| formula | symmetry | system | method | remark | result |
|---|---|---|---|---|---|
| Ni3AuO | Pm-3m, No. 221 | Fe atom occupying an Au lattice site (Fe(Au)), 1 in 7 | DFT-r2SCAN | - | substitution energy 0.20 eV |
| Y6P5As | C2/m | (010) surface, 11.9 Å film | GAM | - | work function 3.71 eV |
| VMoO5 | P4/n, No. 85 | Sb atom occupying a vanadium lattice site (Sb(V)), 1 in 4 | PBEsol+DMFT | - | largest lasting moment of a d shell in the paramagnet 0.956 μB; largest instantaneous moment of a d shell 1.637 μB |
| CaCu2Au2Al8 | C2/m, No. 12 | - | MACE-MPA-0 (machine-learned potential) | - | shear modulus (Hill average) 44.25 GPa; Young's modulus (Hill average) 116.0 GPa; highest zone-centre vibration of the computed cell 354.4 cm⁻¹; Poisson's ratio (Hill average) 0.310; longitudinal speed of sound in a polycrystal 5.186 km/s; transverse speed of sound in a polycrystal 2.720 km/s |
| Cd2SnO4 | C2/m | (110) surface, 12.5 Å film | HISS+SOC | doubtful: it includes the strain energy of another functional's geometry | surface energy 0.57 J/m2 |
| NiCu3 | R-3m, No. 166 | Au atom occupying a Cu lattice site (Au(Cu)) (site 3 of 4), 4.17% Au | MS-B86bl | doubtful: differences from other cells or methods may come from unequal k-meshes, smearings or other settings | density of states within about 0.4 eV of the Fermi level 0.638 states/eV per atom |
| Ti2Hf2MoC5 | R-3m, No. 166 | vanadium atom occupying a Hf lattice site, 1 in 8 | DFT-r2SCAN | - | lattice constant a 3.143 Å; lattice constant c 38.41 Å; mean distance from the doped site to its 6 nearest neighbours 2.173 Å; change in volume per atom -1.144 % |
| NiAgCu2 | P4/mmm, No. 123 | Au atom occupying a Ni lattice site (Au(Ni)), 1 in 8 | r2SCAN+rVV10 | - | substitution energy -0.24 eV |